## reactant complex of the gas-phase ligand exchange Ru(EtCp)2 + AlH3 → RuH(EtCp) + AlH2(EtCp), spin singlet
PBE0-D3(BJ)//ωB97X-D3(BJ) results
remark: not checked against measurements
enthalpy at 298 K relative to the separated reactants: -45.9 kJ/mol

## product complex that precedes separation into Si(OH)(OSiH₃)₃ and CH₃OC(CH₃)O in the vapor-phase CH₃C(O)OH + Si(OCH₃)(OSiH₃)₃ reaction, singlet; second reactant: a molecular model of a methoxy group; surface modeled: silica
PBE0-D3(BJ)//ωB97X-D3(BJ) results
remark: not checked against measurements
enthalpy at 298 K relative to the separated reactants: -47.6 kJ/mol

## reaction intermediate (TiI₄ + SiH₂ → Ti(SiH₂I)I₃, insertion, gas phase), in the singlet state, with the new bonds and those yet to be cleaved
PBE0-D3(BJ)//ωB97X-D3(BJ) results
remark: not checked against measurements
enthalpy at 298 K relative to the separated reactants: -147.4 kJ/mol

## encounter complex of TiBr₄ and (CH₃)₂NNH₂ in the gas-phase protolysis yielding Ti(CH₃N(CH₃)NH)Br₃ and HBr, spin singlet
PW6B95-D3(BJ)//ωB97X-D3(BJ) results
remark: not checked against measurements
enthalpy at 298 K relative to the separated reactants: -66.3 kJ/mol